Simulation summary

At the r2SCAN+rVV10 level, C7H5CaNO5 (space group P21/c) shows a layer thickness between outermost atomic planes of 11.72 angstrom, an interlayer spacing in the crystal of 10.79 angstrom and a d_min (interlayer, atom to atom) of 1.75 angstrom.
According to DFT (r2SCAN), a CdZn4S5(11-20) slab (space group P3m1) (CdZn4S5 termination above CdZn4S5, from the bulk band edges) has a valence band maximum below the vacuum level of 5.94 eV.
According to r2SCAN+rVV10 with HSE06 band edges, the Se vacancy in InGeSe (space group R-3m) has a (0/-) acceptor level above the valence band of 0.73 eV and a (0/-) acceptor level below the conduction band of 0.02 eV.
According to r2SCAN+U, fluorite-type CoF2 has an E_f of -2.33 eV atom⁻¹. Measurements on CoF2 (P42/mnm) find a formation enthalpy of -159 kcal/mol (single crystal, 298 K).
According to r2SCAN+U, a Fe2ScF9(10-10) slab (space group P-3m1) (a half-occupied layer of F termination above FeF, 2 F and ScF) has a γ_surf of 0.77 J m⁻².
At the DFT (r2SCAN) level, a Zr2NiP(100) slab (space group P21/m) (P termination above Zr) shows a γ_surf of 2.02 J m⁻².
According to r2SCAN with HSE06 band edges, interstitial Po in LaHPo (space group P-6m2) (in the growth that favours it most) (remark: further charges may be stable) has a formation energy E_f of the defect with charge +4 for a Fermi level at the top of the valence band of 3.78 eV, a formation energy E_f of the defect with charge +3 for a Fermi level at the top of the valence band of 4.02 eV, a formation energy E_f of the defect with charge +2 for a Fermi level at the top of the valence band of 4.22 eV, a formation energy E_f of the defect with charge +1 for a Fermi level at the top of the valence band of 5.12 eV, a formation energy E_f of the defect with charge 0 for a Fermi level at the top of the valence band of 6.21 eV and a formation energy E_f of the defect with charge -1 for a Fermi level at the top of the valence band of 7.90 eV.
According to DFT (r2SCAN), an alpha-Hf2O(PO4)2(001) slab (space group C2/m) (HfO3 termination above OP, from the bulk band edges) has a valence band maximum below the vacuum level of 6.70 eV.
According to DFT (r2SCAN), Ba3Si6O9N4 (space group P3) has a minimum silicon–oxygen bond distance d_min of 1.60 angstrom, a minimum silicon–nitrogen bond distance d_min of 1.73 angstrom and a minimum barium–oxygen bond distance d_min of 2.70 angstrom.
At the RPA+ on HSE06's orbitals level, Ga migration by the vacancy mechanism in SiC (4H, on Si's site, paired with a vacancy of Si, charge -2, unpaired electrons: 3) (remark: The lowest form has the vacancy as far from the guest as the definition allows, so they may repel, and be kept together only by the definition; At the lowest form or the saddle a carrier is only weakly bound, and spreads over much of the supercell; If the spin changes on the way, to 1 unpaired electrons, the barrier in r2SCAN could be as low as 3.64 eV; If the spin changes on the way, to 1 unpaired electrons, the barrier in HSE06 could be as low as 3.52 eV; The program warned of lost_moment; this method missed its lab check) shows a migration barrier in the (0 0 1) plane of 3.85 eV.
According to DD-RSH-CAM, As on O's site in cubic Y2O3 (space group Ia-3) (remark: further charges may be stable) has a (3+/+) transition level above the valence band of 3.18 eV, a (3+/+) transition level below the conduction band of 3.88 eV, a (+/-) transition level above the valence band of 4.48 eV and a (+/-) transition level below the conduction band of 2.57 eV.
At the hybrid DFT (HSE06) level, a MgCd3Se4(110) slab (space group P-43m) (Cd2Se2 termination above MgCdSe2, from the bulk band edges) shows a valence band maximum below the vacuum level of 6.53 eV.
At the r2SCAN with HSE06 band edges level, a Zn-on-Ca antisite in CaZnF4 (space group I41/a) (defect formation energy minimized over growth conditions) (remark: further charges may be stable) shows a formation energy E_f of the defect with charge +1 for a Fermi level at the top of the valence band of -1.22 eV and a formation energy E_f of the defect with charge 0 for a Fermi level at the top of the valence band of 0.67 eV.
According to DFT (r2SCAN), a MnNbVSe4(20-1) slab (space group Cm) (Se termination above Se and V and, on the other side, Se termination above Se and Nb) has a γ_avg of 0.32 J m⁻² and an azimuthally averaged mean surface stress (tensile > 0) of 1.0 N/m.
At the DFT (r2SCAN) level, the (10-11) surface of GeVO2 (space group R-3m) (ending in half a plane of Ge over O) shows a scalar surface stress ½ Tr f (positive if tensile) of 0.2 N/m.
According to DFT (r2SCAN), the (312) surface of Ta4Rh5Sb5 (space group I-4) (ending in Sb (out of RhSb) over Ta2Rh3Sb (out of Ta4Rh4Sb4) and RhSb, from the bulk band edges) has a valence band maximum below the vacuum level of 4.75 eV.